First-principles data

When a (0001)-oriented rhombohedral Ta₂Si₂P₅ surface (space group R3m) is calculated with r2SCAN+rVV10, the surface energy γ is 0.2 J/m2.